According to PBEsol, a neutral zirconium-site vacancy (V_{Zr}) (14-fold site) in hexagonal GaZr2 [P6_3/mmc, hexagonal] (36-atom supercell, Ga-rich conditions) has a formation energy E_f of 0.59 eV.

At the DSH level, monoclinic ordered SiS0.5Se1.5 [Cm, monoclinic] shows a calculated widest DOS gap near the Fermi level E_F of 4.134 eV and a calculated energy gap between occupied and unoccupied states of 4.134 eV.

According to HSE06, a neutral O interstitial in Sr3GeSe4 [Pmn21] (32-atom cell, from the pure elements) has a formation energy E_f of -1.29 eV.

At the PBEsol level, a substitutional manganese impurity at the vanadium site (Mn_{V}) in tetragonal GaVHf [I4/mmm, tetragonal] (1-in-10 replacement) shows a density of states within about 0.4 eV of the Fermi energy of 0.820 states/eV per atom.

According to r²SCAN, orthorhombic Ir5Sc6Mg [Immm, orthorhombic] has a calculated E_g of 0.00 eV.

At the rMS-RPBEl level, the (100) surface of SrAu2Sn2 [P4/nmm] (7.0 Å film) (remark: doubtful: it includes the strain energy of another functional's geometry) shows a specific surface energy of 0.65 J/m2.

At the MS-PBEl level, monoclinic PdPt7Ge3Si5 [Pm, monoclinic] shows a density of states within about 0.4 eV of the Fermi energy of 0.263 states/eV per atom.

At the HSE06 level, a neutral phosphorus self-interstitial (P_{i}) in monoclinic tungsten diphosphide [C2/m, monoclinic] (supercell size: 36 atoms) shows a density of states within about 0.4 eV of the Fermi energy of 0.218 states/eV per atom.